{"compound": "wurtzite AlN", "system": "B-Ga pair (B_Al–Ga_Al), charge 0, atom: N with 1 B at 1.67 Å, 2 Al at 1.93 Å and 1 Ga at 1.99 Å, 1.7 Å from the defect", "method": "PBEsol ΔSCF on r2SCAN geometries", "remark": "such values missed their lab check", "ΔE_B(N 1s) relative to the perfect crystal [eV]": 0.36}